Simulation summary

Fe2CoNi(111) surface in Fm-3m, cubic by r2SCAN → WF 4.21 eV
TiFeAl(011) surface in Cmcm, orthorhombic by PBEsol → WF 4.16 eV